Calculated properties

GaBa₅ [P4/mmm, no. 123], (110) surface plane, t_film = 8.8 Å by r2SCAN+SOC => density of states within about 0.2 eV of the Fermi level 1.473 states/eV per atom
Lu2O2Se [P-3m1], (11-20) surface, 3.7 Å film by PBEsol => surface energy 1.09 J/m²
CaIrO3-type MgSiO₃, Bi_Si, sublattice concentration 1/6 by r2SCAN (remark: doubtful: this method may have relaxed the cell to another structure than the given one) => theoretical widest gap near the Fermi level 2.512 eV [experimental value: undoped MgSiO3 (enstatite, Pbca): band gap 8.8 eV (300 K, normal-incidence specular reflectance)]
CaOBr [C2/m, no. 12], two-dimensional crystal, 3L by PBEsol => electron affinity 4.41 eV
VTiGe [I4/mmm, no. 139], (001) surface plane, t_film = 6.9 Å by PBEsol => theoretical band gap 0.00 eV
ZrFe₂Si₂ [I4/mmm, no. 139], (100) surface plane, t_film = 3.8 Å by r2SCAN (remark: doubtful: it includes the strain energy of another functional's geometry) => surface energy 2.22 J/m²
Si₈SeS₃ [Cm, no. 8] by rev-vdW-DF2 (remark: doubtful: it relaxed to a cell whose proportions differ from the given one's by over 8%) => bulk modulus 38 GPa
In3Ga3As2Sb4 [P3m1], Al substituting for In (site 1 of 3), 1 in 9 by MACE-MPA-0 (machine-learned potential) => substitution energy -0.28 eV